First-principles data

* BN in F-43m, O on N's site at the coherent twin boundary on (111), a rotation twin, charge +1: PBEsol on r2SCAN geometries (remark: not checked against measurements) dopant segregation energy at the site closest to the fault plane, taken from the side of the polar fault with the lower dopant energy, negative values meaning segregation is favored -0.025 eV
* adsorbed RuO4 on Al-terminated RuAl(100) carrying 22.3 pre-adsorbed Ru per nm², slab area 1.07 × 10⁻¹⁴ cm² per cell: RPBE//rev-vdW-DF2 (remark: the same calculation in rev-vdW-DF2 missed its lab check on clean surfaces; the program warned about an electronic state; it may split as it lands; the layer is metastable) binding energy to the surface (negative if bound) -6.67 eV
* gas-phase ligand exchange TiCpCl3 + Si2H6 → TiHCpCl2 + SiH3SiH2Cl: ωB97M-V//ωB97X-D3(BJ) (remark: not checked against measurements) ΔH_rxn at 298 K 55.6 kJ mol⁻¹, ΔG_rxn (100 °C, 1 bar) 53.2 kJ mol⁻¹, ΔG_rxn (200 °C, 1 bar) 52.7 kJ mol⁻¹, ΔG_rxn (300 °C, 1 bar) 52.4 kJ mol⁻¹, ΔG_rxn (400 °C, 1 bar) 52.0 kJ mol⁻¹
* amorphous In-Ga-Zn oxide (In:Ga:Zn = 2:1:2), O atom (bonded to 2 In and 1 Ga; 2.67 Å from the defect) at interstitial H (charge +1; as a hydroxyl; nearest metals In at 2.6 Å, In at 2.7 Å, Zn at 2.7 Å, Zn at 2.8 Å and Zn at 3.0 Å): r2SCAN meta-GGA (remark: not checked against measurements; a learned potential made the glass; without the cell's charged background, about 0.2 eV higher per unit of positive charge; with the core hole its sign may differ) initial-state O 1s binding energy relative to the average for oxygen in the defect-free film -0.46 eV, initial-state O 1s core-level binding energy shift relative to the same atom in the defect-free structure 0.05 eV
* low-density amorphous InGaZnO4 (4.75 g/cm³), Ga atom (bonded to 4 O; 3.56 Å from the defect) at an O vacancy (charge +2; the missing O was bonded to 2 Ga and 1 Zn; nearest metals Ga at 2.5 Å, Ga at 2.9 Å, Zn at 3.0 Å, Ga at 3.6 Å and In at 3.8 Å): r2SCAN meta-GGA (remark: such values missed their lab check; a learned potential made the glass; the sign means little, as η is near 1) ⁷¹Ga QCC (C_Q) -11.4 MHz, EFG asymmetry parameter η 0.99
* Li on W's site in amorphous W2N, mean over sites: RPBE on r2SCAN geometries (remark: not checked against measurements; a learned potential made the glass) site-substitution energy against elemental bulk Li and W 0.43 eV
* Si(100)-2×1 fully covered by Cl-Si-Si-Cl dimers, one impact of a neutral 35 eV Ar atom, incident along the normal, aimed at a point 0.1 Å from the highest Si atom, on a line that passes 0.75 Å from Cl 1.9 Å above the top and 0.10 Å from Si at the top, slab at 0 K, depths below the host's highest atom, negative above it: r2SCAN molecular dynamics (remark: one trajectory, not a mean) potential energy gain after 31.4 fs 4.20 eV, potential energy gain after 41.3 fs 6.00 eV, potential energy gain after 83.2 fs 15.29 eV, potential energy gain after 155.2 fs 22.75 eV, potential energy gain after 215.2 fs 20.45 eV, potential energy gain after 269 fs 15.25 eV
* anatase TiO2 co-doped with 1 Ca substituting for Ti and 2 interstitial H per 16 formula units, minimum-energy configuration among those examined, no residual stress, sp. gr. C2, anatase parent-cell axes (a ≤ b), monodomain at constant strain and 0 K: r2SCAN+rVV10 with PBEsol's Born charges and ε∞ (remark: this method missed its lab check) b-axis relative permittivity between −1 and +1 MV/cm 49.9, induced polarisation along the b axis at 1 MV/cm, in the stiffer sense 4.33 μC/cm², energy stored per unit volume in a 1 MV/cm field along the stiffer of the ±b directions 2.15 J/cm³, field-induced polarization at 1 MV/cm along b in the softer sense 4.34 μC/cm², stored energy density U under an electric field of 1 MV/cm in the more polarizable sense along b 2.16 J/cm³